We ran TPSS on WRu3O8 (Pmmm) and found that its density of states within about 0.4 eV of the Fermi energy is 0.715 states/eV per atom.
We ran vdW-DF-C09 on MoSnS3Se (P3m1) (at the lattice parameters of MoReS3Se) and found that its density of states within about 0.4 eV of the Fermi energy is 0.281 states/eV per atom.
We ran GGA-PBEsol on Nb8Ni2SiSb (P422) and found that its density of states within about 0.4 eV of the Fermi energy is 0.880 states/eV per atom.
We ran PW91 on W2Ti2C3Si (P-3m1) (+3.6% shear strain between [11-20] and [1-100]) and found that its density of states within about 0.4 eV of the Fermi energy is 0.397 states/eV per atom.
When NbMo3S8 (Pmm2) (uniaxial strain ∥ [001]: +4.5%, transverse dimensions constant) is calculated with PBE+D3(BJ), the density of states within about 0.4 eV of the Fermi energy is 0.234 states/eV per atom, the E(ε) − E(0) is 21.45 meV atom⁻¹ and the σ (uniaxial, tension positive) is 8.658 GPa.
When Ge3Si2C (Cm) (+4.5% shear strain between [001] and [010]) is calculated with PBE+rVV10L (remark: doubtful: the cells may differ in a second way, such as a distortion that only some of them made, so their differences needn't come from the stated change), the density of states within about 0.4 eV of the Fermi energy is 0.102 states/eV per atom.
We ran r²SCAN on LiPdGa2 (Fm-3m) and found that its density of states within about 0.4 eV of the Fermi energy is 0.229 states/eV per atom.
When Ta2ZrCN2 (Cm) is calculated with GGA-PBE, the density of states within about 0.4 eV of the Fermi energy is 0.413 states/eV per atom.